DFT-r2SCAN run on diamond-cubic germanium (Fd-3m, No. 227), substitutional Sb complexed with F at an interstitial site (Sb(Ge)–F(i)), expt. lattice, Q = 0 finished: avg. Bader charge (3 Ge sites, 2.5 Å from defect center) = 0.03 e, avg. Bader charge (3 Ge sites, 3.1 Å from defect center) = 0.16 e, avg. Bader charge (3 Ge sites, 3.7 Å from defect center) = 0.05 e, atoms-in-molecules (AIM) charge of one germanium atom 3.8 Å from the defect's center = -0.06 e, avg. Bader charge (4 Ge sites, 4.2 Å from defect center) = 0.00 e, avg. Bader charge (3 Ge sites, 5.5 Å from defect center) = -0.03 e
DFT-r2SCAN run on interstitial Ge atom in organosilicate glass (SiCOH) with CH3:Si = 1:1, net charge +1, mean of per-cell minimum-energy sites (remark: the glass is a bond-switching model) finished: Bader charge on the Ge atom = 0.76 e, net spin magnetization = 1 Bohr magnetons
DFT-r2SCAN run on interstitial Ge in amorphous Zr2Al2O7, net charge +1, mean of per-cell minimum-energy sites (remark: a learned potential made the glass; charge or spin leaves the guest in some cells) finished: Bader charge on the Ge atom = 1.11 e, net spin magnetization = 1 Bohr magnetons